Calculated properties

At the r2SCAN level, Sr₂GeO₂Te₂ (space group C2/m) shows a conduction-band effective mass of 1.39 m_0.
According to HSE06, stannite CuMn₂InSe₄ (-1% uniaxial deformation along [110]) has a conduction-band effective mass of 0.20 m_0.
At the r2SCAN level, AgCuAl₂S₄ (space group I4̄2m) (at a pressure of 10 GPa) (remark: doubtful) shows a conduction-band effective mass of 0.49 m_0.
According to optB88-vdW, Cs3RhH6 (space group Fm-3m) has a conduction-band effective mass of 0.49 m_0.